{"formula": "Sc₅In₂N₇", "sg": "Immm", "case": "ordered, space group Immm, 29% unlike pairs", "xc": "DFT-PBEsol", "E − E(Immm order, 48% unlike pairs) [meV atom⁻¹]": -12.22}